Computed values

| compound | symmetry | theory | result |
|---|---|---|---|
| triclinic KLuP$_2$S$_6$ | P$\bar{1}$, No. 2 | r²SCAN shifted to the HSE06 gap | refractive index at 589 nm (at 49° from a) 2.22; refractive index at 589 nm (at 43° from a) 2.31; refractive index at 589 nm (at 39° from c) 2.46 |
| KSrAsO4 | P212121 | r²SCAN + spin-orbit coupling | valence spin splitting 2 meV; conduction spin splitting 0.00 meV |
| tetragonal Rb$_2$NaReO$_4$ | I$\bar{4}$, No. 82 | r2SCAN | energy above hull 36 meV/atom; cohesive energy 4.49 eV/atom; density 4.97 g/cm³; formation energy with spin-orbit coupling -1.798 eV/atom |
| orthorhombic lithium borohydride | Pnma, No. 62 | r2SCAN | electron mass (along b) 0.91 m_e; electron mass (along a) 1.6 m_e; electron mass (along c) 2.9 m_e |
| orthorhombic La$_2$Ga | Pnma, No. 62 | r2SCAN | bulk modulus 42 GPa |
| triclinic C$_{12}$H$_{12}$Cl$_4$CuN$_2$ | P$\bar{1}$, No. 2 | r²SCAN+rVV10 | electrons per atom (filled shells, C 2p) 2.6; band centre from the valence band top (filled shells, C 2p) -5.46 eV; electrons per atom (filled shells, Cl 3p) 5.6; band centre from the valence band top (filled shells, Cl 3p) -1.81 eV |
| monoclinic KLiBaCl$_4$ | P2$_1$/m, No. 11 | r²SCAN+rVV10 | electron mass (along b) 0.44 m_e; electron mass (at 6° from c) 0.55 m_e; electron mass (at 6° from the normal to the bc plane) 0.75 m_e |
| AuLa2Te | Cmcm, orthorhombic | r²SCAN+rVV10 | energy of formation -1.29 eV/atom |